Sr2N2Cl (space group C2/c) | HSE06 hybrid DFT | mean density of states in a window of roughly ±0.2 eV centred on EF 0.145 states/eV per atom